DFT results

Calculations on the neutral Co vacancy (8-fold site) in Co5Si3 (P6_3/mcm) (32-atom supercell) with PBEsol+DMFT yield a largest lasting moment of a d shell in the paramagnet of 0.417 μB and a largest instantaneous moment of a d shell of 1.418 μB.

Calculations on Ti3Ru (Fm-3m) with PET-OMat-S (machine-learned potential) (remark: without LO-TO splitting) yield a highest zone-center phonon frequency of 236 cm⁻¹.

With optB88-vdW, we obtain for a substitutional Bi impurity at the Hf site in HfPtSi (Pnma) (1 in every 8 substituted) (remark: doubtful: it includes the strain energy of another functional's geometry) a substitution energy of 4.8 eV.

Calculations on La3Al3Si(010) surface (Imm2) (film 8.8 angstroms in thickness) with r2SCAN+SOC yield a work function of 3.4 eV.

Calculations on Au4Zn3In (P4/mmm) with r2SCAN+D3(BJ)-ATM+SOC yield a density of states within about 0.4 eV of the Fermi level of 0.225 states/eV per atom.

Calculations on Li3UO4(100) surface (I4/mmm) (film 8.9 angstroms in thickness) with HSE06 hybrid DFT (remark: doubtful: it includes the strain energy of another functional's geometry) yield a surface energy of 0.7 J/m².

With HLE16, we obtain for Li2MnBr2Cl2 (Pmm2) a net magnetic moment of 0.7 μB per atom.

Calculations on CrMoPt6 (P-6m2) with HSE06 hybrid DFT (remark: doubtful) yield a volume of 15 Å³ per atom.

Calculations on K3Cd3OCl8 (P1) (far pair) with DFT (PBEsol) yield a shortest distance between the two O atoms of 4.047 Å.

With DFT-LDA, we obtain for a substitutional Ge impurity at the In site (site 2 of 3) in In3Ga5N8 (Cm) (1 in every 6 substituted) (remark: doubtful: it includes the strain energy of another functional's geometry) a substitution energy of 0.3 eV.

Calculations on CsNaPH(11-20) surface (P3m1) (film 15.2 angstroms in thickness) with r2SCAN meta-GGA yield an ionization potential of 2.9 eV.

With r2SCAN meta-GGA, we obtain for a substitutional Au impurity at the Pd site (12-fold site) in Pd5InGe (P4/mmm) (1 in every 20 substituted) a lattice constant a of 4.030 Å, a lattice constant c of 6.984 Å, a mean distance from the doped site to its 12 nearest neighbours of 2.863 Å and a change in volume per atom of 0.589 %.

Calculations on Nb3WSi2C6 (P3m1) with r2SCAN+SOC yield a density of states within about 0.4 eV of the Fermi level of 0.402 states/eV per atom.

Calculations on a (11-20) film of Ba2AuCu (about 9 Å thick) with SCAN+rVV10 yield a density of states within about 0.2 eV of the Fermi level of 0.639 states/eV per atom.

Calculations on a substitutional As impurity at the Bi site in MgCu4Bi (F-43m) (1 in every 4 substituted) with HSE06 hybrid DFT yield a density of states within about 0.4 eV of the Fermi level of 0.290 states/eV per atom.

With HSE06+D3(BJ), we obtain for the neutral S vacancy (site 1 of 2) in Hf4S2Se5Te (P3m1) (48-atom host supercell, chemical potentials taken from the elemental phases) (remark: doubtful: it includes the strain energy of another functional's geometry) a formation energy of 5.2 eV.